Relaxed structures from a DFT study of Cu on Zn's site at the threading edge (a-type) dislocation in ZnO (P63mc)

They can include metastable forms and reference structures, such as a clean host or a free molecule. Learned potentials proposed many of the starting structures, and made any amorphous part.

The defect in the dipole's cell (CuO340Zn339, charge -1, net moment 0.2 μB), relaxed in r2SCAN:
680
Lattice="27.3351 0 0 1.646 28.0585 -0.0001 0 0 10.4225" pbc="T T T"
Zn 19.626 0.18 0
Zn 21.328 8.423 0
Zn 6.216 9.2 0.003
Zn 9.13 9.188 0.005
Zn 19.775 11.287 0.003
Zn 22.884 11.27 0.001
Zn 7.675 12.095 0.006
Zn 21.33 14.09 0.001
Zn 6.107 14.902 0.006
Zn 9.233 14.904 0.006
Zn 13.878 17.566 0
Zn 4.527 17.7 0.006
Zn 10.8 17.707 0.007
Zn 7.664 17.755 0.008
Zn 2.858 20.468 0.002
Zn 6.051 20.542 0.005
Zn 9.266 20.547 0.006
Zn 12.459 20.482 0.004
Zn 21.27 22.69 0.001
Zn 17.764 22.949 0
Zn 7.641 23.284 0.001
Zn 10.989 23.257 0.001
Zn 9.333 25.995 -0.001
Zn 21.418 19.66 0.13
O 6.204 9.243 1.945
O 9.144 9.235 1.947
O 22.827 16.98 1.906
O 19.853 17.068 1.941
O 25.778 17.305 1.949
O 24.103 20.138 1.918
O 18.603 20.197 1.948
O 19.627 0.169 1.989
O 23.006 0.185 1.988
O 16.247 0.254 1.989
O 26.436 0.307 1.986
O 12.819 0.444 1.989
O 2.556 0.489 1.988
O 5.992 0.643 1.993
O 9.391 0.627 1.994
O 17.952 2.919 1.985
O 21.318 2.882 1.985
O 24.699 2.926 1.984
O 14.566 3.037 1.986
O 0.788 3.057 1.984
O 11.134 3.246 1.991
O 4.243 3.263 1.991
O 7.691 3.447 2.006
O 19.66 5.632 1.981
O 22.99 5.628 1.98
O 16.327 5.712 1.98
O 26.34 5.702 1.979
O 2.399 5.864 1.979
O 12.961 5.868 1.981
O 5.859 6.168 1.994
O 9.517 6.156 1.994
O 21.328 8.429 1.973
O 18.149 8.491 1.973
O 24.514 8.472 1.971
O 15.02 8.645 1.97
O 27.658 8.62 1.968
O 3.367 8.852 1.96
O 11.983 8.857 1.962
O 19.779 11.3 1.967
O 22.881 11.282 1.964
O 25.958 11.421 1.964
O 16.717 11.466 1.967
O 1.634 11.67 1.962
O 13.707 11.693 1.964
O 4.582 11.977 1.954
O 10.76 11.978 1.956
O 7.675 12.113 1.96
O 21.329 14.111 1.954
O 24.376 14.209 1.952
O 18.298 14.277 1.957
O 15.304 14.531 1.961
O 27.369 14.491 1.957
O 3.024 14.754 1.961
O 12.311 14.766 1.963
O 6.104 14.91 1.967
O 9.237 14.913 1.967
O 16.895 17.367 1.957
O 1.446 17.55 1.962
O 13.882 17.574 1.966
O 4.526 17.702 1.969
O 10.803 17.711 1.971
O 7.665 17.755 1.972
O 21.398 19.994 1.973
O 27.083 20.334 1.959
O 15.577 20.364 1.963
O 2.864 20.462 1.968
O 6.054 20.535 1.973
O 9.264 20.541 1.974
O 12.452 20.48 1.971
O 21.258 22.731 2.002
O 17.763 22.934 1.988
O 24.762 22.857 1.983
O 14.345 23.133 1.982
O 28.224 23.068 1.977
O 4.285 23.21 1.98
O 10.986 23.243 1.982
O 7.642 23.269 1.982
O 19.584 25.527 1.993
O 22.959 25.495 1.992
O 26.391 25.619 1.987
O 16.148 25.716 1.988
O 2.513 25.804 1.984
O 5.94 25.945 1.986
O 12.723 25.902 1.987
O 9.332 25.979 1.988
Zn 23.024 21.761 2.525
Zn 19.626 2.047 2.604
Zn 16.232 2.137 2.603
Zn 23.018 2.064 2.603
Zn 26.44 2.188 2.603
Zn 12.805 2.331 2.603
Zn 2.559 2.374 2.603
Zn 6.005 2.537 2.605
Zn 9.371 2.523 2.605
Zn 17.976 4.791 2.605
Zn 21.323 4.753 2.606
Zn 24.68 4.799 2.604
Zn 0.735 4.93 2.602
Zn 14.611 4.911 2.603
Zn 4.183 5.136 2.606
Zn 11.188 5.121 2.606
Zn 7.688 5.353 2.61
Zn 19.721 7.496 2.61
Zn 22.933 7.492 2.609
Zn 16.537 7.568 2.609
Zn 26.131 7.559 2.608
Zn 1.929 7.686 2.604
Zn 13.423 7.692 2.605
Zn 4.944 7.878 2.603
Zn 10.409 7.873 2.603
Zn 18.195 10.346 2.61
Zn 21.325 10.285 2.609
Zn 24.465 10.327 2.608
Zn 15.13 10.5 2.606
Zn 27.551 10.473 2.605
Zn 3.225 10.702 2.597
Zn 12.124 10.709 2.597
Zn 6.165 11.07 2.614
Zn 9.181 11.064 2.614
Zn 19.761 13.147 2.604
Zn 22.885 13.127 2.603
Zn 16.712 13.319 2.601
Zn 25.968 13.272 2.598
Zn 1.626 13.527 2.596
Zn 13.719 13.55 2.598
Zn 4.614 13.817 2.608
Zn 10.727 13.819 2.609
Zn 7.671 13.948 2.617
Zn 21.321 15.949 2.579
Zn 18.271 16.123 2.594
Zn 24.406 16.053 2.576
Zn 27.368 16.348 2.594
Zn 15.311 16.39 2.597
Zn 3.036 16.605 2.605
Zn 12.298 16.617 2.607
Zn 6.111 16.759 2.613
Zn 9.221 16.761 2.614
Zn 22.824 18.796 2.551
Zn 19.918 18.898 2.586
Zn 17.031 19.224 2.595
Zn 25.657 19.161 2.582
Zn 1.342 19.407 2.599
Zn 13.981 19.432 2.602
Zn 4.475 19.561 2.605
Zn 7.659 19.615 2.608
Zn 10.843 19.569 2.607
Zn 19.469 21.908 2.551
Zn 26.53 22.14 2.567
Zn 16.013 22.193 2.578
Zn 2.613 22.317 2.588
Zn 12.643 22.338 2.594
Zn 5.975 22.4 2.599
Zn 9.308 22.407 2.601
Zn 21.267 24.612 2.596
Zn 24.7 24.721 2.591
Zn 17.823 24.806 2.595
Zn 28.16 24.938 2.595
Zn 14.393 25.006 2.598
Zn 4.258 25.084 2.599
Zn 7.643 25.142 2.604
Zn 11.01 25.117 2.603
Zn 19.565 27.414 2.601
Zn 22.965 27.379 2.601
Zn 26.393 27.501 2.6
Zn 16.136 27.602 2.6
Zn 2.515 27.685 2.601
Zn 5.953 27.829 2.603
Zn 12.711 27.787 2.602
Zn 9.334 27.861 2.606
Zn 7.671 8.373 2.784
O 21.309 15.925 4.534
O 24.422 16.031 4.536
O 19.894 18.847 4.532
O 22.835 18.757 4.493
O 19.626 2.063 4.593
O 23.017 2.084 4.592
O 16.233 2.154 4.593
O 26.439 2.213 4.59
O 12.804 2.349 4.595
O 2.559 2.397 4.593
O 6 2.541 4.6
O 9.374 2.525 4.601
O 17.978 4.804 4.587
O 21.324 4.768 4.587
O 24.678 4.817 4.585
O 0.733 4.949 4.585
O 14.614 4.926 4.587
O 11.184 5.137 4.595
O 4.186 5.155 4.593
O 7.688 5.315 4.612
O 19.722 7.501 4.578
O 22.932 7.499 4.577
O 16.54 7.569 4.575
O 26.127 7.564 4.573
O 1.924 7.689 4.567
O 13.429 7.691 4.569
O 4.931 7.878 4.559
O 10.421 7.871 4.561
O 7.669 8.056 4.619
O 18.19 10.34 4.573
O 21.325 10.282 4.573
O 24.468 10.324 4.571
O 15.123 10.49 4.572
O 27.557 10.466 4.569
O 3.233 10.702 4.564
O 12.116 10.706 4.566
O 6.186 11.02 4.561
O 9.16 11.012 4.563
O 19.754 13.135 4.565
O 22.889 13.119 4.564
O 16.697 13.303 4.567
O 25.981 13.259 4.562
O 1.639 13.517 4.566
O 13.705 13.539 4.569
O 4.631 13.796 4.568
O 10.71 13.796 4.569
O 7.671 13.924 4.571
O 18.254 16.098 4.555
O 27.373 16.338 4.563
O 15.303 16.378 4.567
O 3.044 16.59 4.572
O 12.288 16.602 4.574
O 6.114 16.746 4.576
O 9.217 16.748 4.577
O 17.04 19.215 4.569
O 25.649 19.155 4.553
O 1.34 19.395 4.574
O 13.984 19.419 4.578
O 4.475 19.553 4.579
O 7.659 19.609 4.582
O 10.843 19.561 4.581
O 23.08 21.821 4.585
O 19.435 21.928 4.589
O 26.554 22.146 4.581
O 15.997 22.196 4.585
O 2.622 22.322 4.584
O 12.637 22.34 4.587
O 5.976 22.405 4.587
O 9.307 22.41 4.588
O 21.265 24.598 4.609
O 24.706 24.748 4.593
O 17.819 24.823 4.595
O 14.391 25.021 4.591
O 28.163 24.96 4.589
O 4.258 25.101 4.589
O 11.009 25.129 4.591
O 7.643 25.156 4.591
O 19.565 27.425 4.598
O 22.964 27.392 4.598
O 26.395 27.526 4.593
O 16.134 27.621 4.594
O 2.515 27.71 4.592
O 5.951 27.846 4.594
O 12.711 27.801 4.595
O 9.333 27.874 4.596
Zn 19.626 0.18 5.211
Zn 23.004 0.199 5.208
Zn 16.247 0.267 5.207
Zn 26.435 0.33 5.206
Zn 2.556 0.513 5.207
Zn 12.818 0.463 5.206
Zn 9.392 0.637 5.208
Zn 5.991 0.654 5.208
Zn 17.951 2.931 5.208
Zn 21.318 2.894 5.209
Zn 24.699 2.942 5.205
Zn 0.789 3.077 5.202
Zn 14.564 3.051 5.203
Zn 4.248 3.285 5.201
Zn 11.13 3.264 5.201
Zn 7.691 3.429 5.204
Zn 19.659 5.636 5.205
Zn 22.991 5.633 5.204
Zn 16.321 5.713 5.198
Zn 26.346 5.707 5.196
Zn 2.418 5.871 5.18
Zn 12.944 5.87 5.182
Zn 5.907 6.206 5.159
Zn 9.473 6.187 5.161
Zn 21.328 8.424 5.211
Zn 18.149 8.483 5.21
Zn 24.514 8.466 5.209
Zn 15.023 8.632 5.207
Zn 27.656 8.609 5.205
Zn 3.356 8.847 5.202
Zn 11.994 8.849 5.203
Zn 6.216 9.2 5.215
Zn 9.13 9.188 5.216
Zn 19.776 11.289 5.213
Zn 22.884 11.273 5.213
Zn 25.964 11.411 5.209
Zn 16.71 11.452 5.21
Zn 1.637 11.662 5.203
Zn 13.703 11.682 5.205
Zn 4.594 11.956 5.206
Zn 10.748 11.955 5.207
Zn 7.675 12.095 5.218
Zn 21.327 14.098 5.208
Zn 24.389 14.198 5.203
Zn 18.284 14.256 5.208
Zn 15.293 14.522 5.203
Zn 27.378 14.484 5.2
Zn 3.035 14.741 5.208
Zn 12.3 14.752 5.21
Zn 6.108 14.902 5.217
Zn 9.233 14.904 5.218
Zn 22.835 16.94 5.191
Zn 19.84 17.017 5.206
Zn 25.773 17.304 5.185
Zn 16.89 17.362 5.2
Zn 1.447 17.542 5.21
Zn 13.878 17.565 5.212
Zn 4.527 17.699 5.217
Zn 10.8 17.707 5.219
Zn 7.664 17.754 5.22
Zn 24.074 20.131 5.187
Zn 18.623 20.188 5.209
Zn 27.069 20.334 5.207
Zn 15.587 20.364 5.212
Zn 2.856 20.468 5.213
Zn 6.05 20.542 5.217
Zn 9.265 20.547 5.218
Zn 12.458 20.483 5.217
Zn 21.267 22.69 5.21
Zn 17.766 22.945 5.201
Zn 24.759 22.873 5.214
Zn 14.35 23.146 5.207
Zn 28.217 23.085 5.206
Zn 4.28 23.227 5.21
Zn 7.641 23.284 5.212
Zn 10.989 23.257 5.212
Zn 19.589 25.528 5.209
Zn 22.955 25.495 5.209
Zn 26.388 25.638 5.207
Zn 16.149 25.733 5.207
Zn 2.511 25.827 5.208
Zn 12.725 25.918 5.209
Zn 5.938 25.964 5.209
Zn 9.333 25.995 5.211
Zn 21.397 19.705 5.316
O 22.8 16.914 7.134
O 19.626 0.169 7.201
O 23.006 0.185 7.199
O 16.245 0.254 7.2
O 26.436 0.307 7.197
O 12.818 0.444 7.2
O 2.556 0.489 7.199
O 5.992 0.642 7.205
O 9.391 0.627 7.205
O 17.952 2.919 7.196
O 21.318 2.882 7.196
O 24.7 2.926 7.195
O 14.565 3.037 7.197
O 0.788 3.057 7.196
O 11.134 3.246 7.203
O 4.243 3.263 7.202
O 7.691 3.447 7.217
O 19.66 5.632 7.192
O 22.99 5.628 7.191
O 16.327 5.711 7.191
O 26.34 5.702 7.19
O 2.399 5.864 7.19
O 12.961 5.868 7.192
O 5.859 6.168 7.205
O 9.517 6.156 7.205
O 21.328 8.428 7.184
O 18.148 8.49 7.184
O 24.514 8.471 7.182
O 15.02 8.646 7.182
O 27.659 8.619 7.18
O 3.367 8.852 7.172
O 11.982 8.858 7.173
O 6.204 9.244 7.156
O 9.144 9.236 7.158
O 19.776 11.295 7.177
O 22.881 11.279 7.176
O 25.958 11.419 7.174
O 16.717 11.468 7.178
O 1.634 11.671 7.173
O 13.707 11.694 7.175
O 4.582 11.977 7.165
O 10.76 11.978 7.167
O 7.675 12.113 7.172
O 21.32 14.099 7.161
O 24.379 14.204 7.16
O 18.299 14.283 7.17
O 15.304 14.534 7.173
O 27.368 14.492 7.169
O 3.024 14.754 7.172
O 12.312 14.767 7.175
O 6.103 14.91 7.178
O 9.237 14.913 7.179
O 19.861 17.082 7.156
O 25.765 17.302 7.153
O 16.897 17.371 7.167
O 1.441 17.55 7.175
O 13.884 17.574 7.177
O 4.524 17.702 7.181
O 10.804 17.711 7.182
O 7.665 17.755 7.184
O 21.498 19.997 7.16
O 18.664 20.183 7.169
O 24.116 20.194 7.152
O 27.067 20.326 7.169
O 15.602 20.358 7.177
O 2.858 20.461 7.178
O 6.052 20.534 7.185
O 9.266 20.539 7.186
O 12.461 20.477 7.183
O 21.238 22.733 7.213
O 17.756 22.933 7.192
O 24.759 22.865 7.195
O 14.344 23.131 7.192
O 28.221 23.064 7.189
O 4.284 23.208 7.191
O 10.986 23.242 7.193
O 7.641 23.268 7.193
O 19.58 25.527 7.204
O 22.956 25.496 7.204
O 26.391 25.621 7.198
O 16.146 25.716 7.198
O 2.512 25.802 7.195
O 5.939 25.945 7.197
O 12.723 25.901 7.199
O 9.332 25.979 7.199
Cu 22.941 18.765 7.592
Zn 19.626 2.047 7.816
Zn 16.232 2.137 7.814
Zn 23.018 2.064 7.815
Zn 26.44 2.188 7.814
Zn 12.804 2.331 7.814
Zn 2.559 2.374 7.814
Zn 6.005 2.537 7.816
Zn 9.371 2.523 7.816
Zn 17.975 4.79 7.816
Zn 21.323 4.753 7.817
Zn 24.68 4.799 7.816
Zn 0.735 4.93 7.813
Zn 14.611 4.911 7.814
Zn 4.183 5.136 7.817
Zn 11.188 5.121 7.817
Zn 7.688 5.353 7.821
Zn 19.72 7.495 7.821
Zn 22.933 7.492 7.82
Zn 16.536 7.567 7.82
Zn 26.131 7.558 7.819
Zn 1.929 7.686 7.816
Zn 13.423 7.692 7.817
Zn 4.944 7.878 7.814
Zn 10.409 7.874 7.815
Zn 18.192 10.343 7.821
Zn 21.325 10.284 7.821
Zn 24.465 10.326 7.819
Zn 15.13 10.502 7.817
Zn 27.552 10.472 7.816
Zn 3.225 10.703 7.808
Zn 12.124 10.709 7.809
Zn 6.165 11.071 7.825
Zn 9.181 11.064 7.826
Zn 19.754 13.139 7.816
Zn 22.883 13.127 7.81
Zn 16.713 13.323 7.812
Zn 25.969 13.269 7.81
Zn 1.625 13.528 7.808
Zn 13.72 13.551 7.809
Zn 4.613 13.818 7.82
Zn 10.728 13.82 7.82
Zn 7.671 13.949 7.829
Zn 21.29 15.926 7.818
Zn 24.405 16.044 7.804
Zn 18.276 16.134 7.803
Zn 27.36 16.35 7.804
Zn 15.315 16.394 7.809
Zn 3.032 16.606 7.817
Zn 12.3 16.619 7.818
Zn 6.109 16.76 7.824
Zn 9.222 16.762 7.825
Zn 20.025 18.911 7.81
Zn 17.073 19.227 7.803
Zn 25.645 19.152 7.806
Zn 1.334 19.409 7.811
Zn 13.998 19.432 7.811
Zn 4.472 19.562 7.815
Zn 7.66 19.615 7.819
Zn 10.849 19.569 7.817
Zn 22.982 21.754 7.76
Zn 19.448 21.931 7.774
Zn 26.522 22.139 7.776
Zn 16.008 22.193 7.793
Zn 2.612 22.316 7.8
Zn 12.642 22.337 7.806
Zn 5.974 22.4 7.81
Zn 9.308 22.406 7.812
Zn 21.264 24.616 7.809
Zn 24.699 24.723 7.805
Zn 17.819 24.807 7.805
Zn 28.159 24.935 7.805
Zn 14.392 25.005 7.809
Zn 4.257 25.083 7.81
Zn 7.643 25.142 7.815
Zn 11.01 25.116 7.814
Zn 19.564 27.415 7.813
Zn 22.964 27.38 7.813
Zn 26.394 27.501 7.812
Zn 16.135 27.602 7.812
Zn 2.514 27.684 7.812
Zn 5.953 27.829 7.814
Zn 12.71 27.787 7.814
Zn 9.334 27.861 7.818
Zn 7.671 8.373 7.996
O 19.892 18.848 9.746
O 22.839 18.766 9.684
O 19.626 2.063 9.804
O 23.017 2.084 9.803
O 16.233 2.154 9.804
O 26.439 2.214 9.801
O 12.804 2.349 9.806
O 2.559 2.397 9.804
O 6 2.541 9.811
O 9.374 2.525 9.812
O 17.978 4.804 9.798
O 21.324 4.768 9.798
O 24.678 4.817 9.797
O 0.733 4.949 9.796
O 14.614 4.926 9.798
O 11.184 5.137 9.806
O 4.186 5.155 9.805
O 7.689 5.315 9.823
O 19.721 7.5 9.789
O 22.932 7.498 9.788
O 16.54 7.569 9.786
O 26.128 7.564 9.784
O 1.924 7.689 9.778
O 13.429 7.691 9.78
O 4.931 7.878 9.77
O 10.421 7.871 9.772
O 7.669 8.056 9.83
O 18.19 10.339 9.785
O 21.324 10.281 9.784
O 24.469 10.322 9.783
O 15.123 10.49 9.783
O 27.558 10.465 9.78
O 3.233 10.701 9.775
O 12.116 10.706 9.777
O 6.187 11.021 9.773
O 9.16 11.012 9.774
O 19.754 13.133 9.777
O 22.889 13.115 9.772
O 16.696 13.302 9.777
O 25.982 13.256 9.774
O 1.64 13.517 9.777
O 13.705 13.539 9.78
O 4.631 13.796 9.779
O 10.71 13.796 9.781
O 7.671 13.924 9.782
O 21.311 15.919 9.767
O 24.43 16.024 9.758
O 18.252 16.096 9.764
O 27.375 16.337 9.773
O 15.303 16.378 9.78
O 3.045 16.591 9.783
O 12.288 16.603 9.786
O 6.114 16.746 9.788
O 9.217 16.748 9.788
O 17.039 19.215 9.776
O 25.666 19.15 9.767
O 1.344 19.396 9.784
O 13.984 19.42 9.786
O 4.476 19.553 9.789
O 7.66 19.609 9.792
O 10.843 19.561 9.791
O 23.081 21.837 9.807
O 19.43 21.937 9.807
O 26.557 22.148 9.791
O 15.997 22.198 9.798
O 2.623 22.323 9.795
O 12.637 22.341 9.798
O 5.977 22.405 9.798
O 9.307 22.411 9.799
O 21.264 24.6 9.821
O 17.817 24.824 9.805
O 24.708 24.75 9.807
O 14.39 25.021 9.802
O 28.165 24.961 9.799
O 4.258 25.101 9.8
O 11.008 25.129 9.803
O 7.643 25.156 9.802
O 19.564 27.426 9.81
O 22.964 27.392 9.809
O 26.396 27.527 9.804
O 16.134 27.621 9.805
O 2.516 27.71 9.803
O 5.951 27.846 9.805
O 12.71 27.801 9.806
O 9.333 27.874 9.807
Zn 23.005 0.199 10.419
Zn 16.247 0.268 10.419
Zn 26.435 0.331 10.417
Zn 2.557 0.514 10.418
Zn 12.818 0.463 10.418
Zn 9.392 0.637 10.419
Zn 5.991 0.654 10.419
Zn 17.951 2.93 10.419
Zn 21.318 2.894 10.42
Zn 24.699 2.942 10.416
Zn 0.789 3.077 10.414
Zn 14.564 3.051 10.415
Zn 4.248 3.285 10.412
Zn 11.13 3.264 10.412
Zn 7.691 3.429 10.416
Zn 19.658 5.635 10.416
Zn 22.991 5.633 10.415
Zn 16.321 5.713 10.41
Zn 26.346 5.707 10.407
Zn 2.418 5.871 10.391
Zn 12.943 5.87 10.393
Zn 5.907 6.206 10.37
Zn 9.473 6.187 10.372
Zn 18.149 8.482 10.421
Zn 24.514 8.465 10.42
Zn 15.023 8.632 10.418
Zn 27.656 8.608 10.417
Zn 3.356 8.847 10.413
Zn 11.994 8.849 10.414
Zn 25.965 11.409 10.42
Zn 16.709 11.451 10.421
Zn 1.637 11.662 10.414
Zn 13.703 11.682 10.416
Zn 4.594 11.956 10.417
Zn 10.748 11.955 10.419
Zn 24.388 14.192 10.417
Zn 18.284 14.256 10.417
Zn 15.293 14.522 10.413
Zn 27.378 14.484 10.409
Zn 3.035 14.741 10.419
Zn 12.3 14.752 10.421
Zn 19.836 17.017 10.412
Zn 22.843 16.971 10.366
Zn 25.776 17.303 10.404
Zn 16.89 17.364 10.41
Zn 1.447 17.544 10.419
Zn 24.066 20.113 10.377
Zn 18.625 20.192 10.411
Zn 27.073 20.338 10.42
Zn 15.588 20.363 10.421
Zn 24.76 22.869 10.416
Zn 14.349 23.147 10.421
Zn 28.218 23.087 10.416
Zn 4.281 23.228 10.421
Zn 19.588 25.528 10.42
Zn 22.956 25.495 10.42
Zn 26.39 25.639 10.418
Zn 16.148 25.734 10.419
Zn 2.511 25.827 10.418
Zn 12.725 25.918 10.42
Zn 5.939 25.964 10.42
